First-principles data

At the r2SCAN+rVV10 level, the reaction AlCH3(g) + H* → AlH(CH3)* (insertion in a surface bond) at a surface Si atom on H-covered 4H-SiC(0001) (lateral cell area of 0.98 nm²) shows a length of the new Al-Si bond in the product of 2.52 Å and a length of the new Al-H bond in the product of 1.59 Å.
At the r2SCAN+rVV10 level, the reaction Si-H* + AlCl3 → Si-AlCl2* + HCl (ligand exchange on a hydrogen-ended surface) on Si(111) with each surface Si atom capped by one hydrogen atom (lateral cell size 1.15 nm²) shows a length of the new Al-Si bond in the product of 2.42 Å.